Crystal & Symmetry & System & Method & Result \\
\hline
CuGa3Y & I4mm & partner: Al(001) & r2SCAN+rVV10 & work of adhesion to Al(001) by r2SCAN+rVV10 2.30 J/m² \\
YGa2 & I41/amd & partner: Al(001) & r2SCAN+rVV10 & work of adhesion to Al(001) by r2SCAN+rVV10 1.87 J/m²; wetting ratio with Al(001) by r2SCAN+rVV10 0.76; energy of the interface with Al(001) by r2SCAN+rVV10 0.63 J/m² \\
CN3Ta4 & P-6m2 & partner: Al(001) & r2SCAN+rVV10 & work of adhesion to Al(001) by r2SCAN+rVV10 4.88 J/m² \\